hydroxylated (001) surface of monoclinic ZrO2 with 7.5 bridging OH groups per nm², band of the bend of OH bonded to two Zr (the 2nd highest in wavenumber of 3 such; 3 modes per cell) at the reacting site before the step O-H* + MoO2Cl2 → O-MoO2Cl* + HCl, 1.1 nm² supercell; r2SCAN+rVV10 (remark: such values missed their lab check in r2SCAN+rVV10); harmonic wavenumber of the band's lowest mode: 693 cm-1; harmonic wavenumber of the band's highest mode: 705 cm-1
OH-terminated α-cristobalite SiO2(101) with 4.9 single Si-OH groups per nm², band of the Si-O stretch of OH bonded to Si (mixed with the motion of the slab's own bonds; the higher in wavenumber of 2 such; 2 modes per cell) at the reacting site after the step O-H* + SiMe3(NC4H8) → O-SiMe2(NC4H8)* + CH4, 1.6 nm² supercell; r2SCAN+rVV10 (remark: such values missed their lab check in r2SCAN+rVV10; the product may have lower forms); harmonic wavenumber of the band's lowest mode: 969 cm-1; harmonic wavenumber of the band's highest mode: 975 cm-1
amorphous InGaZnO4 with 6.9 OH/nm², band of the O-C stretch of CH2 bonded to C and O (mixed with the C-C stretch of CH3 bonded to C; 2 modes per cell) at the reacting site after the step O-H* + Si(OEt)4 → O-Si(OEt)3* + EtOH, 1.2 nm² supercell; r2SCAN+rVV10 (remark: such values missed their lab check in r2SCAN+rVV10; one small patch, and a learned potential made the glass; the product may have lower forms); harmonic wavenumber of the band's lowest mode: 1061 cm-1; harmonic wavenumber of the band's highest mode: 1071 cm-1